First-principles data

| Compound | Symmetry | System | Functional | Remark | Result | lab value |
|---|---|---|---|---|---|---|
| (001) IrPTe surface | P2_13 | 9.0 Å film | HISS | - | calculated E_gap 0.99 eV | - |
| K3NiO2 | P4_2/mnm | - | r2SCAN+rVV10 | - | highest spin moment of any atom 0.846 μB | - |
| Ba5Cd6 | P-6m2 | - | PET-OMat-S (machine-learned potential) | - | elastic stiffness c44 5.23 GPa; maximum phonon frequency at Γ (simulation cell) 124.5 cm^-1; ν_H 0.367; polycrystalline P-wave velocity 2.209 km s⁻¹; transverse acoustic velocity v_T in polycrystalline form 1.012 km s⁻¹; elastic-constant Debye temperature T_D 101.6 K | - |
| BaTiO3 | Amm2 | Cr substituting for Ti, 1 in 8 | r2SCAN+rVV10 | - | total spin magnetic moment of the cell 2 μB; highest spin moment of any atom 1.724 μB | - |
| Fe6Ge2P | P-62m | - | PBEsol+DMFT | - | highest long-lived on-site d-electron moment in the paramagnetic (PM) phase 1.869 μB; max. d-shell μ_inst 2.318 μB; quasiparticle mass renormalisation 3.786 | - |
| (110) BaI2O6 surface | C2/c | 12.3 Å film | sX-LDA | - | calculated E_gap 4.93 eV | - |
| AlO6Y3 | R-3 | neutral interstitial yttrium (Y_i), 40-atom cell | r2SCAN+D3(BJ)-ATM | - | total spin magnetic moment of the cell 1 μB; highest spin moment of any atom 0.079 μB | - |
| (001) zinc(II) oxide surface | Pbca | 8.4 Å film | r2SCAN+D4 | - | surface energy 1.41 J/m2 | - |
| (100) Ag3Au3Mg2 surface | Immm | 9.6 Å film | PBEsol | - | vacuum work function 4.43 eV | - |
| As7Ga8P | Fmm2 | neutral gallium antisite on the arsenic site (Ga_As) (site 2 of 3), 32-atom cell | r2SCAN | - | mean outward NN displacement Δr around the defect -0.011 Å; displacement d_max of the most displaced host atom 0.033 Å | - |
| (10-10) Al6NiZn2 surface | P-62m | 11.9 Å film | LDA | doubtful: it includes the strain energy of another functional's geometry | surface energy 1.27 J/m2 | - |
| Al3FeSi2 | I4cm | neutral missing aluminum atom (v_Al) (9-fold site), 24-atom cell, from the pure elements | r2SCAN+rVV10 | - | formation enthalpy 1.27 eV | - |
| Ni12SbSn3 | P4/mmm | - | AM05 | doubtful: it includes the strain energy of another functional's geometry | enthalpy of formation -0.25 eV/atom | - |
| CoPtGe4 | R-3m | Ni substituting for Pt, 1 in 4 | r2SCAN | - | density of states within about 0.4 eV of the Fermi energy 0.297 states/eV per atom | - |
| CuIn2Pd5 | Pbam | - | SG4 | - | density of states within about 0.4 eV of the Fermi energy 0.439 states/eV per atom | - |
| B2PuRe | Pnma | neutral missing rhenium atom (v_Re), 32-atom cell | BEEF-vdW | - | density of states within about 0.4 eV of the Fermi energy 1.258 states/eV per atom; spin polarization around the Fermi energy 1.05 %; total spin magnetic moment of the cell 0.217 μB; highest spin moment of any atom 4.753 μB | - |
| (100) GeO8Sc4 surface | C2/m | 5.0 Å film | HSE06 | - | valence band maximum below the vacuum level 7.12 eV | - |
| Ta8Ag | I4/mmm | (100) surface, 9.6 Å film | r2SCAN | - | avg. NN distance r_NN 2.764 Å; slab thickness d between the centres of the outermost atoms 8.008 Å; minimum distance between any two atoms 2.661 Å | - |
| (100) Co4Ni2Ru surface | I4mm | 3.8 Å film | PBEsol+SOC | - | density of states within about 0.2 eV of the Fermi energy 1.542 states/eV per atom; highest spin moment of any atom 1.899 μB; highest atom-resolved orbital moment m_L in absolute value 0.108 μB | - |
| CGe4Si | I-4m2 | substitutional antimony impurity at the germanium site (Sb_Ge) (next to 2 C and 2 Ge), 1 in 20 | GFN1-xTB (tight binding) | - | density of states within about 0.4 eV of the Fermi energy 0.238 states/eV per atom | - |
| (001) Au2LaNi surface | Cmcm | 15.0 Å film | vdW-DF-C09 | - | calculated E_gap 0.00 eV | - |
| CSi4 | I4_1/amd | substitutional arsenic impurity at the silicon site (As_Si) (next to 2 C), 1 in 40 | HSE06 | - | substitution energy 1.03 eV | - |
| Al7As6P | R3m | neutral missing arsenic atom (v_As) (site 6 of 6), 42-atom cell | WC | doubtful: the moment doesn't fit the electron count, so bands are partly filled on this k-mesh | total spin magnetic moment of the cell 0.770 μB; highest spin moment of any atom 0.070 μB | - |
| YCoGe2 | Cmcm | (100) surface, 6.1 Å film | LDA | - | calculated E_gap 0.00 eV | - |
| NTiZr3 | R-3m | substitutional selenium impurity at the nitrogen site (Se_N), 1 in 7 | LDA | - | density of states within about 0.4 eV of the Fermi energy 0.939 states/eV per atom | - |
| BiK2S2SbSe2 | Cm | - | PET-MAD-S 1.6 (machine-learned potential) | - | bulk modulus 22 GPa | - |
| cubic indium digermanate | - | substitutional tellurium impurity at the oxygen site (Te_O) (2-fold site), 1 in 28 | r2SCAN | - | calculated maximum gap around the Fermi energy 0.356 eV; calculated electronic gap between occupied and empty levels 0.356 eV | undoped In2Ge2O7 (C2/m): band gap = 4.43 eV |
| PdPt2V | P4/mmm | neutral missing palladium atom (Va_Pd), 32-atom cell | HSE06 | - | density of states within about 0.4 eV of the Fermi energy 0.513 states/eV per atom; spin polarization around the Fermi energy 36.24 %; total spin magnetic moment of the cell 12.1 μB; highest spin moment of any atom 2.034 μB | - |
| Pt8Sc15Zn4Zr | R3m | - | r2SCAN | - | density of states within about 0.4 eV of the Fermi energy 0.642 states/eV per atom | - |
| Ba2Pd4Sb3Sc | P-4m2 | - | HSE06 | - | bulk modulus 76 GPa | - |
| α-iron disilicide | - | substitutional sodium impurity at the iron site (Na_Fe), 25% Na | PBEsol | - | density of states within about 0.4 eV of the Fermi energy 0.424 states/eV per atom; spin polarization around the Fermi energy 16.94 %; total spin magnetic moment of the cell 1.551 μB; highest spin moment of any atom 0.710 μB | - |
| Li6AsSb | P-6m2 | (11-20) surface, 9.0 Å film | mBEEF | doubtful: it includes the strain energy of another functional's geometry | surface energy 0.54 J/m2 | - |